Compound  Symmetry  Case  Theory  Remark  Result
La6NO5  C2/m  -  r²SCAN+rVV10  -  electronic density of states near the Fermi level (within about 0.4 eV) 0.411 states/eV per atom
Ir5Ru7  P3m1  Pd_{Ru} center (site 3 of 7), doped with 14.3% palladium  GGA-PBEsol  -  electronic density of states near the Fermi level (within about 0.4 eV) 0.945 states/eV per atom
Ti2Pt3Ni3  Pmmm  Mn substituting for Ti, 1 in 8  r²SCAN  -  electronic density of states near the Fermi level (within about 0.4 eV) 0.400 states/eV per atom; spin polarization around the Fermi energy -13.66 %; net spin magnetization integrated over the cell 5.687 Bohr magnetons; maximum local spin moment 4.157 Bohr magnetons
Fe2NiW  P4/mmm  Mn_{Fe} center, substitution level 1/16  r²SCAN+rVV10  -  electronic density of states near the Fermi level (within about 0.4 eV) 0.615 states/eV per atom; spin polarization around the Fermi energy -15.13 %; net spin magnetization integrated over the cell 16.93 Bohr magnetons; maximum local spin moment 2.083 Bohr magnetons
AuIn8Y2  Cmmm  -  WC  -  electronic density of states near the Fermi level (within about 0.4 eV) 0.415 states/eV per atom
Mo4P6TaW  P1  -  HSEsol  -  electronic density of states near the Fermi level (within about 0.4 eV) 0.371 states/eV per atom
Ge4LaRh6  P-6m2  Si_{Ge} center (9-fold site), doped with 8.33% silicon  optB88-vdW  -  electronic density of states near the Fermi level (within about 0.4 eV) 0.417 states/eV per atom
I3Ru  P-31m  neutral Vac_{Ru} center, 24 atoms per supercell  r²SCAN+D3(BJ)  -  electronic density of states near the Fermi level (within about 0.4 eV) 0.902 states/eV per atom; spin polarization around the Fermi energy -38.69 %; maximum local spin moment 0.960 Bohr magnetons
CaF2-type NiSi2  -  Cd_{Si} center, substitution level 1/32  HSE  doubtful  electronic density of states near the Fermi level (within about 0.4 eV) 0.235 states/eV per atom
AsGaInN  Pmm2  neutral Vac_{Ga} center, 32 atoms per supercell  r²SCAN  -  electronic density of states near the Fermi level (within about 0.4 eV) 0.191 states/eV per atom
AgPd2Te4  I41/amd  Se_{Te} center, substitution level 1/16  GGA-PBEsol  -  electronic density of states near the Fermi level (within about 0.4 eV) 0.554 states/eV per atom
Y2Hf3Zn2  R3m  -  TM  -  electronic density of states near the Fermi level (within about 0.4 eV) 0.707 states/eV per atom
Ni2Ge  P-62m  -  optB86b-vdW  -  electronic density of states near the Fermi level (within about 0.4 eV) 0.458 states/eV per atom
VPd12Ag3  P4/mmm  neutral Ag vacancy (site 2 of 2), 32-atom cell  GGA-PBEsol  -  electronic density of states near the Fermi level (within about 0.4 eV) 1.034 states/eV per atom
AsLa6P2Te3  P-1  -  HSE03  -  electronic density of states near the Fermi level (within about 0.4 eV) 0.356 states/eV per atom
Cs2MoBr6  Fm-3m  In substituting for Mo, 1 in 4  r²SCAN  -  electronic density of states near the Fermi level (within about 0.4 eV) 0.295 states/eV per atom; spin polarization around the Fermi energy 90.69 %; net spin magnetization integrated over the cell 5 Bohr magnetons; maximum local spin moment 1.407 Bohr magnetons